First-principles data

Q: What does r²SCAN give for a pair made of a fluorine interstitial defect and a gallium vacancy in wurtzite gallium mononitride (charge state -2) (remark: such values missed their lab check, which had only other elements)?
A: The initial-state Ga 2p core-level shift (CLS) in binding energy vs. pristine bulk, mean over 2 atoms 2.6 Å from the defect centre is -0.42 eV, the initial-state Ga 2p core-level shift ΔEB with respect to the perfect crystal for the atom at 2.7 Å from the defect centre is -0.40 eV, the initial-state Ga 2p core-level shift ΔEB with respect to the perfect crystal for the atom at 2.9 Å from the defect centre is -0.99 eV, the initial-state Ga 2p core-level shift ΔEB with respect to the perfect crystal for the atom at 3.2 Å from the defect centre is -1.09 eV, the initial-state Ga 2p core-level shift (CLS) in binding energy vs. pristine bulk, mean over 3 atoms 3.3 Å from the defect centre is -1.09 eV and the initial-state Ga 2p core-level shift (CLS) in binding energy vs. pristine bulk, mean over 2 atoms 3.6 Å from the defect centre is -1.12 eV.

Q: What does r²SCAN give for Si on Ga's site next to a vacancy of O in InGaZnO4 (space group P2/m) (Ga and Zn ordered in rows, charge +1, on the O site with 2 Ga at 1.88 to 2.15 Å and 2 Zn at 1.97 Å) (remark: such values missed their lab check, which had only other elements)?
A: The initial-state Ga 2p core-level shift ΔEB with respect to the perfect crystal for the atom at 2.3 Å from the defect centre is 0.54 eV, the initial-state Zn 2p core-level shift ΔEB with respect to the perfect crystal for the atom at 2.3 Å from the defect centre is 1.24 eV, the initial-state Zn 2p core-level shift ΔEB with respect to the perfect crystal for the atom at 2.4 Å from the defect centre is 1.24 eV and the initial-state Ga 2p core-level shift (CLS) in binding energy vs. pristine bulk, mean over 2 atoms 3.4 Å from the defect centre is 0.58 eV.